Relaxed structures from a DFT study of Ta on Si's site at the threading edge (a-type) dislocation in SiC (P63mc)

They can include metastable forms and reference structures, such as a clean host or a free molecule. Learned potentials proposed many of the starting structures, and made any amorphous part.

The defect in the perfect supercell (C240Si239Ta, net moment 1 μB), relaxed in r2SCAN:
480
Lattice="15.3883 -15.992 0 15.3883 15.992 0 0 0 10.0766" pbc="T T T"
Si 13.822 -13.296 -0.001
Si 16.961 -13.262 0.007
Si 18.48 -10.632 0
Si 20.009 -7.985 -0.001
Si 6.157 -5.332 0
Si 9.233 -5.328 -0.001
Si 4.619 -2.667 0.002
Si 7.696 -2.666 0
Si 10.773 -2.665 -0.001
Si 3.127 0.01 0.008
Si 6.178 0.001 0.003
Si 9.242 0 0
Si 12.314 0 -0.001
Si 27.661 0.009 -0.001
Si 4.628 2.676 0
Si 7.7 2.666 0
Si 10.774 2.664 -0.001
Si 13.85 2.664 -0.001
Si 6.159 5.337 -0.001
Si 9.233 5.328 0
Si 12.31 5.327 -0.001
Si 15.388 5.327 -0.001
Si 18.467 5.327 -0.001
Si 10.766 7.986 -0.001
Si 13.847 7.987 0
Si 16.929 7.988 0
Si 20.009 7.988 0
Si 12.294 10.634 0.001
Si 15.385 10.644 0
Si 18.477 10.639 0.003
Si 13.811 13.264 0.008
Si 16.945 13.276 0.008
C 13.848 -13.323 1.887
C 16.93 -13.316 1.894
C 12.309 -10.655 1.885
C 15.389 -10.655 1.884
C 18.469 -10.651 1.889
C 7.695 -7.996 1.887
C 10.771 -7.992 1.887
C 13.849 -7.991 1.886
C 16.927 -7.99 1.887
C 20.006 -7.99 1.888
C 6.157 -5.332 1.889
C 9.234 -5.329 1.888
C 12.311 -5.328 1.887
C 15.388 -5.327 1.887
C 18.465 -5.327 1.887
C 21.542 -5.328 1.887
C 24.618 -5.333 1.887
C 4.62 -2.667 1.89
C 7.696 -2.666 1.889
C 10.773 -2.664 1.888
C 13.85 -2.664 1.887
C 16.927 -2.663 1.887
C 20.003 -2.664 1.887
C 23.08 -2.666 1.886
C 26.156 -2.669 1.885
C 3.088 0.001 1.895
C 6.164 0 1.891
C 9.237 0 1.889
C 12.312 0 1.888
C 15.388 0.001 1.888
C 18.465 0.001 1.887
C 21.541 0 1.886
C 24.616 -0.001 1.885
C 27.696 0 1.887
C 4.62 2.669 1.889
C 7.696 2.666 1.889
C 10.773 2.665 1.888
C 13.85 2.665 1.888
C 16.927 2.665 1.888
C 20.005 2.665 1.887
C 23.082 2.665 1.886
C 26.159 2.667 1.883
C 6.157 5.333 1.888
C 9.232 5.329 1.888
C 12.31 5.328 1.888
C 15.388 5.328 1.888
C 18.467 5.328 1.888
C 21.545 5.329 1.887
C 24.621 5.332 1.886
C 7.693 7.996 1.888
C 10.768 7.991 1.888
C 13.848 7.991 1.888
C 16.928 7.992 1.889
C 20.007 7.992 1.889
C 12.304 10.652 1.889
C 15.387 10.655 1.889
C 18.471 10.653 1.891
C 13.843 13.318 1.895
C 16.932 13.316 1.895
C 0.017 -0.011 1.955
Si 15.387 -14.217 2.523
Si 13.849 -11.543 2.514
Si 16.929 -11.539 2.52
Si 9.234 -8.883 2.518
Si 12.31 -8.879 2.518
Si 15.388 -8.878 2.517
Si 18.467 -8.876 2.52
Si 21.543 -8.882 2.519
Si 7.696 -6.22 2.519
Si 10.772 -6.217 2.519
Si 13.85 -6.215 2.518
Si 16.927 -6.215 2.518
Si 20.004 -6.215 2.519
Si 23.08 -6.219 2.519
Si 6.159 -3.556 2.521
Si 9.235 -3.553 2.52
Si 12.311 -3.552 2.519
Si 15.388 -3.551 2.518
Si 18.465 -3.551 2.518
Si 21.541 -3.553 2.518
Si 24.617 -3.556 2.517
Si 1.55 -0.895 2.538
Si 4.626 -0.89 2.522
Si 7.7 -0.889 2.521
Si 10.775 -0.888 2.52
Si 13.85 -0.888 2.519
Si 16.927 -0.887 2.518
Si 20.003 -0.888 2.518
Si 23.079 -0.889 2.518
Si 26.155 -0.891 2.514
Si 29.239 -0.887 2.524
Si 3.082 1.781 2.521
Si 6.158 1.778 2.52
Si 9.235 1.777 2.52
Si 12.312 1.777 2.519
Si 15.389 1.777 2.519
Si 18.466 1.777 2.518
Si 21.543 1.777 2.517
Si 24.621 1.777 2.515
Si 27.698 1.778 2.514
Si 4.618 4.447 2.519
Si 7.694 4.442 2.52
Si 10.771 4.441 2.519
Si 13.849 4.441 2.519
Si 16.927 4.441 2.519
Si 20.006 4.441 2.518
Si 23.084 4.442 2.517
Si 26.16 4.444 2.515
Si 9.23 7.105 2.52
Si 12.309 7.104 2.519
Si 15.388 7.105 2.519
Si 18.467 7.105 2.519
Si 21.546 7.105 2.519
Si 10.766 9.767 2.52
Si 13.847 9.768 2.52
Si 16.928 9.768 2.52
Si 20.009 9.767 2.521
Si 12.303 12.43 2.521
Si 15.387 12.431 2.522
Si 18.472 12.429 2.522
C 15.393 -14.212 4.427
C 13.85 -11.542 4.406
C 16.929 -11.539 4.411
C 9.234 -8.884 4.412
C 12.311 -8.879 4.411
C 15.388 -8.878 4.412
C 18.466 -8.877 4.413
C 21.542 -8.883 4.413
C 7.696 -6.22 4.414
C 10.773 -6.217 4.413
C 13.85 -6.215 4.412
C 16.927 -6.215 4.412
C 20.004 -6.215 4.413
C 23.079 -6.22 4.413
C 6.159 -3.556 4.415
C 9.235 -3.553 4.414
C 12.311 -3.552 4.413
C 15.388 -3.551 4.413
C 18.465 -3.551 4.413
C 21.541 -3.553 4.412
C 24.617 -3.556 4.412
C 1.553 -0.897 4.44
C 4.626 -0.892 4.414
C 7.699 -0.889 4.415
C 10.774 -0.888 4.414
C 13.85 -0.887 4.413
C 16.927 -0.887 4.413
C 20.003 -0.888 4.412
C 23.079 -0.889 4.411
C 26.154 -0.893 4.406
C 29.237 -0.895 4.428
C 3.081 1.777 4.415
C 6.157 1.777 4.415
C 9.234 1.777 4.414
C 12.311 1.777 4.414
C 15.389 1.777 4.413
C 18.466 1.777 4.413
C 21.544 1.777 4.412
C 24.622 1.776 4.411
C 27.7 1.777 4.409
C 4.617 4.445 4.414
C 7.693 4.442 4.414
C 10.771 4.441 4.414
C 13.849 4.441 4.414
C 16.928 4.441 4.413
C 20.006 4.441 4.413
C 23.084 4.441 4.412
C 26.161 4.443 4.411
C 9.23 7.106 4.414
C 12.309 7.105 4.414
C 15.388 7.106 4.414
C 18.467 7.105 4.414
C 21.546 7.105 4.413
C 10.767 9.768 4.414
C 13.848 9.77 4.415
C 16.928 9.77 4.415
C 20.009 9.768 4.415
C 12.303 12.431 4.412
C 15.389 12.434 4.415
C 18.474 12.43 4.415
Si 13.849 -13.317 5.028
Si 16.932 -13.315 5.032
Si 12.31 -10.656 5.033
Si 15.389 -10.654 5.035
Si 18.468 -10.653 5.037
Si 7.696 -7.997 5.037
Si 10.772 -7.993 5.036
Si 13.849 -7.991 5.036
Si 16.927 -7.991 5.037
Si 20.005 -7.991 5.037
Si 6.158 -5.333 5.039
Si 9.234 -5.33 5.037
Si 12.311 -5.328 5.037
Si 15.388 -5.327 5.037
Si 18.465 -5.327 5.037
Si 21.542 -5.329 5.037
Si 24.618 -5.333 5.037
Si 4.621 -2.668 5.04
Si 7.697 -2.666 5.039
Si 10.773 -2.664 5.038
Si 13.85 -2.664 5.037
Si 16.927 -2.663 5.037
Si 20.003 -2.664 5.036
Si 23.079 -2.666 5.036
Si 26.155 -2.669 5.035
Si 3.09 -0.003 5.038
Si 6.162 0 5.039
Si 9.236 0 5.038
Si 12.312 0 5.037
Si 15.389 0.001 5.037
Si 18.465 0.001 5.037
Si 21.541 0 5.036
Si 24.618 -0.001 5.033
Si 27.691 -0.004 5.028
Si 4.618 2.667 5.039
Si 7.695 2.666 5.038
Si 10.773 2.665 5.038
Si 13.85 2.665 5.037
Si 16.927 2.665 5.037
Si 20.005 2.665 5.036
Si 23.083 2.665 5.035
Si 26.161 2.666 5.034
Si 6.155 5.333 5.038
Si 9.232 5.329 5.038
Si 12.31 5.329 5.038
Si 15.388 5.329 5.038
Si 18.467 5.329 5.037
Si 21.545 5.329 5.037
Si 24.622 5.331 5.035
Si 7.693 7.996 5.037
Si 10.769 7.992 5.037
Si 13.848 7.993 5.038
Si 16.928 7.993 5.038
Si 20.007 7.992 5.038
Si 12.306 10.655 5.037
Si 15.388 10.657 5.039
Si 18.47 10.655 5.039
Si 13.842 13.316 5.033
Si 16.936 13.316 5.039
Si 0.005 -0.003 5.053
C 13.845 -13.306 6.908
C 16.935 -13.306 6.914
C 12.308 -10.652 6.921
C 15.389 -10.654 6.924
C 18.47 -10.65 6.924
C 7.695 -7.996 6.926
C 10.771 -7.991 6.924
C 13.849 -7.99 6.924
C 16.927 -7.99 6.925
C 20.006 -7.99 6.925
C 6.157 -5.332 6.927
C 9.233 -5.329 6.926
C 12.31 -5.328 6.925
C 15.388 -5.327 6.925
C 18.465 -5.327 6.925
C 21.542 -5.328 6.925
C 24.618 -5.333 6.925
C 4.617 -2.666 6.929
C 7.696 -2.665 6.927
C 10.773 -2.664 6.926
C 13.849 -2.664 6.926
C 16.926 -2.663 6.925
C 20.003 -2.664 6.925
C 23.079 -2.666 6.924
C 26.156 -2.669 6.924
C 3.095 -0.001 6.921
C 6.163 0 6.927
C 9.237 0 6.926
C 12.312 0 6.926
C 15.388 0 6.926
C 18.464 0 6.925
C 21.54 0 6.924
C 24.613 -0.002 6.921
C 27.68 -0.006 6.909
C 4.62 2.669 6.93
C 7.696 2.666 6.927
C 10.773 2.665 6.926
C 13.85 2.664 6.926
C 16.927 2.665 6.926
C 20.004 2.665 6.925
C 23.081 2.665 6.924
C 26.159 2.667 6.924
C 6.157 5.334 6.926
C 9.232 5.329 6.926
C 12.31 5.328 6.926
C 15.388 5.328 6.926
C 18.467 5.328 6.926
C 21.545 5.329 6.925
C 24.621 5.332 6.924
C 7.693 7.996 6.926
C 10.768 7.991 6.926
C 13.848 7.991 6.927
C 16.928 7.992 6.927
C 20.007 7.992 6.926
C 12.304 10.651 6.924
C 15.387 10.655 6.93
C 18.47 10.653 6.927
C 13.836 13.309 6.915
C 16.937 13.311 6.921
C 15.386 -15.99 6.987
Si 1.584 0.918 7.538
Si 29.187 0.918 7.532
Si 15.386 14.161 7.538
Si 12.305 -12.426 7.554
Si 15.389 -12.431 7.552
Si 18.474 -12.422 7.558
Si 10.769 -9.767 7.555
Si 13.848 -9.767 7.554
Si 16.929 -9.765 7.556
Si 20.009 -9.764 7.557
Si 9.232 -7.105 7.557
Si 12.31 -7.104 7.556
Si 15.388 -7.103 7.556
Si 18.466 -7.103 7.556
Si 21.544 -7.104 7.557
Si 4.618 -4.445 7.559
Si 7.695 -4.442 7.558
Si 10.772 -4.441 7.557
Si 13.849 -4.44 7.557
Si 16.927 -4.439 7.556
Si 20.004 -4.44 7.556
Si 23.081 -4.442 7.556
Si 26.156 -4.447 7.556
Si 3.076 -1.777 7.558
Si 6.158 -1.777 7.559
Si 9.235 -1.776 7.558
Si 12.311 -1.776 7.557
Si 15.388 -1.776 7.557
Si 18.465 -1.776 7.556
Si 21.541 -1.776 7.556
Si 24.617 -1.778 7.555
Si 27.694 -1.78 7.552
Si 4.63 0.891 7.561
Si 7.701 0.889 7.558
Si 10.775 0.888 7.558
Si 13.85 0.888 7.557
Si 16.927 0.888 7.557
Si 20.002 0.888 7.556
Si 23.077 0.888 7.555
Si 26.148 0.888 7.554
Si 6.16 3.557 7.558
Si 9.235 3.553 7.558
Si 12.311 3.552 7.558
Si 15.389 3.552 7.557
Si 18.466 3.552 7.557
Si 21.543 3.553 7.556
Si 24.619 3.555 7.555
Si 7.695 6.22 7.557
Si 10.771 6.215 7.558
Si 13.849 6.215 7.558
Si 16.928 6.215 7.558
Si 20.006 6.216 7.557
Si 23.082 6.219 7.556
Si 9.231 8.883 7.557
Si 12.306 8.876 7.557
Si 15.388 8.877 7.559
Si 18.469 8.877 7.558
Si 21.544 8.883 7.558
Si 13.84 11.534 7.559
Si 16.932 11.535 7.561
C 12.292 -12.406 9.447
C 15.387 -12.43 9.45
C 10.764 -9.76 9.449
C 13.847 -9.764 9.449
C 24.615 -1.778 9.449
C 27.693 -1.779 9.45
C 23.069 0.889 9.449
C 26.125 0.889 9.448
C 1.713 1.015 9.4
C 29.089 0.977 9.387
C 24.615 3.558 9.449
C 15.368 13.998 9.401
C 18.494 -12.392 9.453
C 16.93 -9.763 9.45
C 20.016 -9.755 9.451
C 9.231 -7.103 9.451
C 12.309 -7.103 9.451
C 15.388 -7.102 9.451
C 18.467 -7.102 9.451
C 21.547 -7.101 9.451
C 4.617 -4.445 9.454
C 7.695 -4.441 9.453
C 10.772 -4.44 9.452
C 13.849 -4.439 9.451
C 16.927 -4.439 9.451
C 20.004 -4.44 9.451
C 23.08 -4.441 9.451
C 26.155 -4.448 9.451
C 3.072 -1.774 9.454
C 6.158 -1.776 9.454
C 9.235 -1.776 9.453
C 12.311 -1.776 9.452
C 15.388 -1.776 9.451
C 18.464 -1.776 9.451
C 21.54 -1.776 9.45
C 4.657 0.894 9.456
C 7.709 0.89 9.453
C 10.777 0.888 9.452
C 13.851 0.888 9.452
C 16.926 0.888 9.451
C 20 0.888 9.45
C 6.165 3.56 9.453
C 9.236 3.553 9.452
C 12.312 3.551 9.452
C 15.389 3.551 9.452
C 18.465 3.552 9.451
C 21.541 3.553 9.45
C 7.697 6.221 9.452
C 10.77 6.212 9.452
C 13.849 6.212 9.452
C 16.928 6.213 9.452
C 20.006 6.213 9.451
C 23.081 6.221 9.451
C 9.232 8.882 9.451
C 12.302 8.865 9.452
C 15.388 8.871 9.453
C 18.472 8.869 9.453
C 21.544 8.883 9.452
C 13.824 11.501 9.453
C 16.943 11.51 9.456
Ta 0.047 -0.03 9.919
Si 12.302 -10.642 10.073
Si 15.387 -10.65 10.072
Si 7.694 -7.995 10.075
Si 10.769 -7.988 10.074
Si 13.849 -7.989 10.074
Si 16.927 -7.988 10.075
Si 12.31 -5.327 10.075
Si 15.388 -5.326 10.075
Si 18.465 -5.327 10.075
Si 21.543 -5.327 10.075
Si 24.617 -5.333 10.075
Si 13.85 -2.664 10.075
Si 16.926 -2.663 10.075
Si 20.003 -2.664 10.075
Si 23.078 -2.666 10.074
Si 26.152 -2.669 10.073
Si 15.388 0 10.075
Si 18.463 0 10.075
Si 21.536 0 10.074
Si 24.602 -0.001 10.073
Si 16.927 2.664 10.075
Si 20.003 2.664 10.075
Si 23.079 2.665 10.073
Si 26.153 2.67 10.07
Si 21.544 5.328 10.075
Si 24.619 5.334 10.073
Si 7.694 7.997 10.075

The defect in the perfect supercell (C240Si239Ta, net moment 1 μB), relaxed in r2SCAN:
480
Lattice="15.3883 -15.992 0 15.3883 15.992 0 0 0 10.0766" pbc="T T T"
Si 13.848 -13.324 -0.001
Si 16.916 -13.294 0.042
Si 12.309 -10.659 0
Si 15.385 -10.648 -0.001
Si 18.469 -10.649 0.001
Si 13.847 -7.989 -0.001
Si 16.928 -7.989 -0.001
Si 20.008 -7.989 0
Si 3.085 0 0.022
Si 24.616 0 -0.001
Si 30.746 0 0.038
Si 26.158 2.665 0
Si 6.157 5.334 -0.001
Si 24.621 5.33 -0.001
Si 12.307 10.655 -0.001
Si 15.387 10.656 -0.001
Si 13.843 13.318 0
C 13.85 -13.326 1.889
C 16.927 -13.307 1.919
C 12.311 -10.66 1.889
C 15.387 -10.653 1.888
C 18.469 -10.651 1.888
C 7.696 -7.998 1.887
C 10.773 -7.996 1.887
C 13.848 -7.991 1.888
C 16.927 -7.99 1.888
C 20.007 -7.99 1.888
C 6.158 -5.336 1.885
C 9.234 -5.332 1.886
C 12.311 -5.328 1.886
C 15.388 -5.327 1.887
C 18.466 -5.327 1.887
C 21.544 -5.328 1.887
C 24.619 -5.332 1.887
C 4.62 -2.674 1.88
C 7.697 -2.667 1.884
C 10.773 -2.665 1.885
C 13.85 -2.663 1.886
C 16.927 -2.663 1.887
C 20.004 -2.663 1.887
C 23.081 -2.665 1.887
C 26.156 -2.668 1.887
C 3.092 -0.01 1.909
C 6.163 0 1.88
C 9.237 0 1.885
C 12.312 0.001 1.886
C 15.389 0.001 1.887
C 18.465 0.001 1.887
C 21.542 0.001 1.887
C 24.617 -0.001 1.887
C 27.692 -0.003 1.886
C 30.76 -0.011 1.917
C 4.618 2.667 1.886
C 7.695 2.665 1.886
C 10.773 2.665 1.886
C 13.85 2.665 1.887
C 16.927 2.665 1.887
C 20.005 2.665 1.887
C 23.082 2.665 1.888
C 26.16 2.665 1.889
C 6.156 5.332 1.888
C 9.233 5.33 1.887
C 12.31 5.329 1.887
C 15.388 5.329 1.887
C 18.466 5.33 1.887
C 21.544 5.329 1.887
C 24.622 5.33 1.888
C 7.694 7.996 1.888
C 10.77 7.993 1.887
C 13.849 7.993 1.887
C 16.927 7.994 1.887
C 20.006 7.994 1.887
C 12.307 10.655 1.888
C 15.387 10.657 1.888
C 18.466 10.658 1.886
C 13.843 13.317 1.886
C 16.926 13.322 1.886
Si 15.386 -14.214 2.526
Si 13.851 -11.548 2.52
Si 16.929 -11.529 2.526
Si 9.235 -8.886 2.518
Si 12.312 -8.883 2.519
Si 15.388 -8.876 2.519
Si 18.468 -8.875 2.519
Si 21.543 -8.882 2.519
Si 7.697 -6.222 2.517
Si 10.773 -6.219 2.518
Si 13.849 -6.215 2.518
Si 16.927 -6.214 2.518
Si 20.005 -6.214 2.519
Si 23.081 -6.219 2.518
Si 6.16 -3.56 2.514
Si 9.236 -3.555 2.516
Si 12.312 -3.552 2.517
Si 15.389 -3.551 2.518
Si 18.466 -3.551 2.518
Si 21.542 -3.552 2.518
Si 24.618 -3.556 2.518
Si 1.538 -0.895 2.521
Si 4.634 -0.901 2.511
Si 7.7 -0.89 2.514
Si 10.775 -0.888 2.517
Si 13.851 -0.887 2.517
Si 16.927 -0.887 2.518
Si 20.004 -0.887 2.518
Si 23.079 -0.888 2.518
Si 26.154 -0.891 2.518
Si 29.221 -0.902 2.523
Si 3.082 1.779 2.522
Si 6.157 1.776 2.516
Si 9.234 1.777 2.517
Si 12.311 1.777 2.518
Si 15.389 1.778 2.518
Si 18.466 1.777 2.518
Si 21.543 1.777 2.518
Si 24.62 1.776 2.519
Si 27.698 1.775 2.52
Si 4.617 4.445 2.519
Si 7.694 4.442 2.518
Si 10.772 4.441 2.518
Si 13.85 4.442 2.518
Si 16.927 4.442 2.518
Si 20.005 4.442 2.518
Si 23.083 4.442 2.518
Si 26.161 4.442 2.519
Si 9.232 7.106 2.518
Si 12.31 7.106 2.518
Si 15.388 7.106 2.518
Si 18.466 7.106 2.518
Si 21.545 7.106 2.518
Si 10.768 9.769 2.518
Si 13.848 9.769 2.519
Si 16.927 9.77 2.518
Si 20.006 9.77 2.517
Si 12.305 12.431 2.518
Si 15.386 12.434 2.518
Si 18.467 12.435 2.516
C 15.388 -14.216 4.423
C 13.852 -11.549 4.416
C 16.93 -11.525 4.41
C 9.236 -8.886 4.413
C 12.312 -8.883 4.414
C 15.388 -8.875 4.413
C 18.468 -8.873 4.413
C 21.543 -8.882 4.413
C 7.698 -6.224 4.411
C 10.774 -6.22 4.412
C 13.85 -6.214 4.412
C 16.927 -6.212 4.412
C 20.005 -6.213 4.413
C 23.08 -6.219 4.413
C 6.163 -3.563 4.408
C 9.237 -3.556 4.41
C 12.312 -3.552 4.412
C 15.389 -3.55 4.412
C 21.542 -3.551 4.412
C 24.616 -3.556 4.413
C 18.466 -3.55 4.412
C 1.538 -0.893 4.414
C 4.646 -0.908 4.389
C 7.704 -0.892 4.408
C 10.776 -0.889 4.411
C 13.851 -0.887 4.412
C 16.927 -0.886 4.412
C 20.003 -0.887 4.412
C 23.079 -0.889 4.413
C 26.152 -0.893 4.412
C 29.216 -0.907 4.405
C 3.08 1.778 4.416
C 6.156 1.775 4.412
C 9.234 1.776 4.412
C 12.312 1.777 4.412
C 15.389 1.778 4.412
C 18.466 1.778 4.413
C 21.544 1.777 4.413
C 24.621 1.776 4.414
C 27.7 1.773 4.416
C 4.616 4.445 4.415
C 7.693 4.442 4.413
C 10.771 4.441 4.412
C 13.849 4.442 4.412
C 16.927 4.442 4.413
C 20.005 4.442 4.413
C 23.084 4.441 4.413
C 26.162 4.441 4.414
C 9.231 7.106 4.413
C 12.309 7.105 4.413
C 15.388 7.106 4.413
C 18.466 7.106 4.412
C 21.545 7.106 4.412
C 10.767 9.768 4.413
C 13.847 9.769 4.413
C 16.927 9.77 4.413
C 20.007 9.77 4.412
C 12.302 12.428 4.412
C 15.386 12.434 4.414
C 18.468 12.435 4.412
Si 13.849 -13.327 5.042
Si 16.927 -13.302 5.021
Si 12.312 -10.66 5.038
Si 15.387 -10.649 5.04
Si 18.471 -10.646 5.04
Si 7.697 -7.999 5.036
Si 10.773 -7.996 5.037
Si 13.849 -7.989 5.037
Si 16.928 -7.988 5.037
Si 20.007 -7.988 5.038
Si 6.16 -5.338 5.035
Si 9.236 -5.333 5.035
Si 12.311 -5.328 5.036
Si 15.388 -5.326 5.036
Si 18.466 -5.326 5.037
Si 21.544 -5.327 5.037
Si 24.618 -5.333 5.037
Si 4.627 -2.677 5.031
Si 7.7 -2.669 5.033
Si 10.774 -2.665 5.035
Si 13.851 -2.663 5.036
Si 16.927 -2.662 5.036
Si 20.004 -2.663 5.037
Si 23.08 -2.665 5.037
Si 26.154 -2.67 5.037
Si 3.109 -0.019 4.993
Si 6.168 -0.005 5.031
Si 9.239 -0.001 5.034
Si 12.313 0.001 5.036
Si 15.389 0.001 5.036
Si 18.465 0.001 5.037
Si 21.541 0.001 5.037
Si 24.616 -0.001 5.037
Si 27.688 -0.006 5.038
Si 30.752 -0.015 5.015
Si 4.619 2.667 5.039
Si 7.696 2.665 5.036
Si 10.773 2.665 5.036
Si 13.85 2.665 5.036
Si 16.927 2.666 5.036
Si 20.005 2.665 5.037
Si 23.082 2.665 5.037
Si 26.16 2.664 5.038
Si 6.156 5.333 5.038
Si 9.232 5.329 5.037
Si 12.31 5.329 5.037
Si 15.388 5.329 5.037
Si 18.466 5.33 5.037
Si 21.545 5.329 5.037
Si 24.623 5.329 5.037
Si 7.694 7.997 5.037
Si 10.769 7.992 5.037
Si 13.848 7.993 5.037
Si 16.927 7.993 5.036
Si 20.006 7.993 5.036
Si 12.305 10.653 5.037
Si 15.387 10.656 5.037
Si 18.467 10.657 5.036
Si 13.839 13.312 5.038
Si 16.926 13.321 5.038
C 13.85 -13.327 6.93
C 16.94 -13.181 6.893
C 12.311 -10.659 6.927
C 15.379 -10.629 6.928
C 18.484 -10.621 6.928
C 7.697 -8.001 6.925
C 10.773 -7.995 6.925
C 13.845 -7.984 6.926
C 16.928 -7.983 6.925
C 20.012 -7.98 6.926
C 6.163 -5.343 6.923
C 9.236 -5.333 6.924
C 12.31 -5.326 6.925
C 15.388 -5.325 6.925
C 18.467 -5.324 6.925
C 21.545 -5.324 6.925
C 24.618 -5.333 6.926
C 4.636 -2.696 6.921
C 7.701 -2.67 6.922
C 10.775 -2.665 6.924
C 13.85 -2.663 6.925
C 16.927 -2.662 6.925
C 20.004 -2.662 6.925
C 23.079 -2.664 6.925
C 26.152 -2.672 6.925
C 3.209 -0.081 6.853
C 30.658 -0.088 6.884
C 6.186 -0.004 6.92
C 9.244 -0.001 6.923
C 12.315 0 6.924
C 15.39 0.001 6.925
C 18.465 0.001 6.925
C 21.54 0.001 6.925
C 24.611 -0.001 6.925
C 27.67 -0.008 6.926
C 4.622 2.668 6.929
C 7.699 2.666 6.924
C 10.774 2.665 6.925
C 13.851 2.665 6.925
C 16.927 2.665 6.925
C 20.005 2.665 6.925
C 23.082 2.665 6.926
C 26.159 2.664 6.927
C 6.159 5.336 6.927
C 9.234 5.33 6.925
C 12.311 5.329 6.925
C 15.389 5.328 6.925
C 18.466 5.329 6.925
C 21.544 5.329 6.925
C 24.622 5.329 6.926
C 7.695 7.997 6.926
C 10.769 7.99 6.926
C 13.848 7.991 6.926
C 16.927 7.991 6.925
C 20.006 7.992 6.925
C 12.301 10.645 6.926
C 15.386 10.652 6.926
C 18.467 10.653 6.924
C 13.825 13.288 6.927
C 16.927 13.317 6.929
Si 12.308 -12.437 7.559
Si 15.377 -12.4 7.554
Si 18.489 -12.388 7.559
Si 10.771 -9.772 7.557
Si 13.842 -9.755 7.559
Si 16.93 -9.755 7.559
Si 20.017 -9.751 7.559
Si 9.234 -7.109 7.556
Si 12.308 -7.101 7.556
Si 15.387 -7.1 7.557
Si 18.469 -7.099 7.557
Si 21.548 -7.099 7.557
Si 4.625 -4.462 7.554
Si 7.697 -4.447 7.554
Si 10.772 -4.441 7.555
Si 13.849 -4.439 7.556
Si 16.927 -4.438 7.556
Si 20.005 -4.438 7.556
Si 23.082 -4.44 7.557
Si 26.156 -4.449 7.556
Si 3.105 -1.814 7.552
Si 6.165 -1.784 7.552
Si 9.238 -1.778 7.554
Si 12.312 -1.776 7.555
Si 15.389 -1.775 7.556
Si 18.465 -1.775 7.556
Si 21.542 -1.775 7.556
Si 24.617 -1.778 7.556
Si 27.688 -1.788 7.557
Ta 1.556 0.875 7.584
Si 4.656 0.881 7.55
Si 7.711 0.889 7.554
Si 10.778 0.888 7.555
Si 13.852 0.889 7.556
Si 16.927 0.889 7.556
Si 20.003 0.889 7.556
Si 23.077 0.888 7.557
Si 26.145 0.887 7.558
Si 29.204 0.878 7.552
Si 6.162 3.558 7.557
Si 9.236 3.554 7.556
Si 12.312 3.553 7.556
Si 15.389 3.553 7.556
Si 18.466 3.553 7.556
Si 21.543 3.553 7.557
Si 24.62 3.553 7.557
Si 7.697 6.221 7.557
Si 10.771 6.216 7.557
Si 13.85 6.216 7.556
Si 16.927 6.216 7.556
Si 20.005 6.216 7.556
Si 23.084 6.216 7.556
Si 9.233 8.883 7.557
Si 12.306 8.874 7.557
Si 15.388 8.878 7.557
Si 18.466 8.878 7.556
Si 21.547 8.876 7.556
Si 13.837 11.526 7.558
Si 16.927 11.539 7.557
Si 15.356 14.168 7.559
C 4.617 -4.448 9.448
C 7.695 -4.444 9.449
C 10.771 -4.441 9.45
C 3.076 -1.775 9.449
C 6.156 -1.778 9.447
C 9.234 -1.777 9.449
C 12.311 -1.776 9.45
C 4.615 0.889 9.448
C 7.698 0.89 9.448
C 10.774 0.889 9.45
C 12.308 -12.436 9.453
C 15.384 -12.424 9.454
C 18.465 -12.427 9.458
C 10.771 -9.772 9.452
C 13.845 -9.764 9.453
C 16.928 -9.764 9.453
C 20.01 -9.764 9.453
C 9.233 -7.108 9.45
C 12.309 -7.103 9.451
C 15.387 -7.103 9.451
C 18.467 -7.102 9.452
C 21.546 -7.103 9.452
C 13.849 -4.44 9.451
C 16.927 -4.439 9.451
C 20.005 -4.439 9.451
C 23.083 -4.441 9.451
C 26.159 -4.445 9.451
C 15.388 -1.775 9.45
C 18.466 -1.775 9.451
C 21.543 -1.776 9.451
C 24.619 -1.777 9.451
C 27.694 -1.781 9.452
C 13.85 0.889 9.45
C 16.927 0.889 9.451
C 20.003 0.889 9.451
C 23.079 0.889 9.451
C 26.153 0.889 9.452
C 29.226 0.887 9.451
C 6.157 3.557 9.451
C 9.234 3.554 9.451
C 12.311 3.553 9.451
C 15.389 3.553 9.451
C 18.466 3.553 9.451
C 21.543 3.553 9.451
C 24.62 3.554 9.452
C 7.696 6.221 9.452
C 10.772 6.217 9.451
C 13.85 6.216 9.451
C 16.927 6.217 9.451
C 20.005 6.217 9.451
C 23.083 6.217 9.451
C 9.233 8.884 9.451
C 12.309 8.879 9.451
C 15.388 8.88 9.451
C 18.466 8.881 9.451
C 21.544 8.881 9.45
C 13.846 11.541 9.452
C 16.926 11.546 9.451
C 15.381 14.213 9.457
C 1.519 0.906 9.624
Si 7.695 -7.998 10.075
Si 10.772 -7.995 10.075
Si 6.157 -5.335 10.073
Si 9.234 -5.331 10.074
Si 12.31 -5.328 10.075
Si 15.388 -5.327 10.075
Si 18.466 -5.326 10.075
Si 21.544 -5.327 10.075
Si 24.62 -5.332 10.075
Si 4.618 -2.67 10.071
Si 7.696 -2.667 10.072
Si 10.772 -2.664 10.073
Si 13.85 -2.663 10.074
Si 16.927 -2.663 10.075
Si 20.004 -2.663 10.075
Si 23.081 -2.665 10.075
Si 26.156 -2.669 10.075
Si 6.16 -0.001 10.07
Si 9.236 0 10.073
Si 12.312 0.001 10.074
Si 15.389 0.001 10.075
Si 18.465 0.001 10.075
Si 21.541 0.001 10.075
Si 27.689 -0.003 10.075
Si 4.616 2.67 10.074
Si 7.695 2.666 10.074
Si 10.773 2.665 10.074
Si 13.85 2.665 10.075
Si 16.927 2.665 10.075
Si 20.004 2.665 10.075
Si 23.081 2.665 10.075
Si 9.233 5.33 10.075
Si 12.311 5.329 10.075
Si 15.388 5.329 10.075
Si 18.466 5.329 10.075
Si 21.544 5.329 10.075
Si 7.695 7.997 10.075
Si 10.771 7.993 10.075
Si 13.849 7.992 10.075
Si 16.927 7.993 10.075
Si 20.005 7.993 10.074
Si 18.466 10.657 10.074
Si 16.924 13.324 10.073
